Computed values

Q: What does AM05 give for NbRb2Cl6 (space group #225)?
A: The polycrystalline Poisson's ratio ν (Hill average) is 0.271, the polycrystalline longitudinal elastic wave velocity v_l is 2.498 km/s, the polycrystalline transverse sound velocity is 1.400 km/s and the θ_D from the mean sound velocity is 151.0 K.

Task: estimate the PBEsol result for GaCr4Mo (space group #216).
Answer: polycrystalline Poisson's ratio ν (Hill average) 0.316, polycrystalline longitudinal elastic wave velocity v_l 6.746 km/s, polycrystalline transverse sound velocity 3.497 km/s and θ_D from the mean sound velocity 503.0 K

Task: estimate the PBEsol result for CdLa2S4 (space group #227).
Answer: polycrystalline Poisson's ratio ν (Hill average) 0.363, polycrystalline longitudinal elastic wave velocity v_l 4.349 km/s, polycrystalline transverse sound velocity 2.014 km/s and θ_D from the mean sound velocity 222.6 K

Task: estimate the PBEsol result for AlRhRuTi (space group #216).
Answer: polycrystalline Poisson's ratio ν (Hill average) 0.263, polycrystalline longitudinal elastic wave velocity v_l 6.860 km/s, polycrystalline transverse sound velocity 3.889 km/s and θ_D from the mean sound velocity 538.8 K

Q: What does HSE06 give for Ir3GaC (space group Pm-3m)?
A: The polycrystalline Poisson's ratio ν (Hill average) is 0.429, the polycrystalline longitudinal elastic wave velocity v_l is 4.599 km/s, the polycrystalline transverse sound velocity is 1.625 km/s and the θ_D from the mean sound velocity is 232.4 K.

Task: estimate the PBEsol result for BiIrTi6 (space group #200).
Answer: polycrystalline Poisson's ratio ν (Hill average) 0.344, polycrystalline longitudinal elastic wave velocity v_l 4.964 km/s, polycrystalline transverse sound velocity 2.422 km/s and θ_D from the mean sound velocity 318.4 K

Q: What does r²SCAN give for NaCl-type LaN?
A: The polycrystalline Poisson's ratio ν (Hill average) is 0.269, the polycrystalline longitudinal elastic wave velocity v_l is 5.776 km/s, the polycrystalline transverse sound velocity is 3.248 km/s and the θ_D from the mean sound velocity is 405.6 K.
In the lab, LaN (Fm-3m) shows a Debye temperature of 300 K (calorimetric).

Task: estimate the LDA result for Os2Sc (space group #227).
Answer: polycrystalline Poisson's ratio ν (Hill average) 0.407

Q: What does r²SCAN give for Rh7Li (space group Fm-3m)?
A: The polycrystalline Poisson's ratio ν (Hill average) is 0.269, the polycrystalline longitudinal elastic wave velocity v_l is 6.100 km/s, the polycrystalline transverse sound velocity is 3.432 km/s and the θ_D from the mean sound velocity is 478.1 K.

Task: estimate the GAM result for RuNbLiSi (space group #216).
Answer: polycrystalline Poisson's ratio ν (Hill average) 0.273, polycrystalline longitudinal elastic wave velocity v_l 6.902 km/s, polycrystalline transverse sound velocity 3.857 km/s and θ_D from the mean sound velocity 540.8 K

Q: What does PBEsol give for vacancy-ordered double perovskite SnRb2Cl6 (cell parameters taken from Cs2SnCl6)?
A: The polycrystalline Poisson's ratio ν (Hill average) is 0.236, the polycrystalline longitudinal elastic wave velocity v_l is 2.158 km/s, the polycrystalline transverse sound velocity is 1.268 km/s and the θ_D from the mean sound velocity is 133.8 K.

Task: estimate the vdW-DF-cx result for Cs2LiBiCl6 (space group Fm-3m).
Answer: polycrystalline Poisson's ratio ν (Hill average) 0.255, polycrystalline longitudinal elastic wave velocity v_l 3.250 km/s, polycrystalline transverse sound velocity 1.863 km/s and θ_D from the mean sound velocity 199.5 K